Simulation summary

* (1 1 0)-oriented Ga2 Ni1 Rh3 surface [P4/mmm], 6.3 Å slab: DFT (PBEsol) electron work function 4.92 eV
* (1 1 0)-oriented In1 Pd2 surface [C2/m], 3.7 Å slab: DFT (r2SCAN) electron work function 4.38 eV
* (1 0 0)-oriented Ge2 Ir1 La1 Si1 surface [I4mm], 6.6 Å slab: DFT (r2SCAN) electron work function 4.06 eV
* (1 0 0)-oriented Ga2 Mg1 Pt1 Sr1 surface [Imm2], 8.7 Å slab: DFT (r2SCAN) electron work function 3.64 eV
* Ba1 Pd2 Sb2, (100)-oriented film, approx. thickness 7 Å, Ni instead of the outermost Pd: DFT (r2SCAN) electron work function 3.63 eV
* SnSi3CGe3 [Amm2], (010) surface, 12.3 Å film: DFT (r2SCAN) electron work function 4.80 eV
* SrAg2GeSi [I4mm], (100) surface, 8.7 Å film: hybrid DFT (HSE06) electron work function 3.68 eV
* As5 Sc4 Ti1, (100)-oriented film, ≈8-Å-thick layer, film plane {310} in the underlying cubic frame, outermost Sc exchanged for Mg: HSE12s electron work function 4.85 eV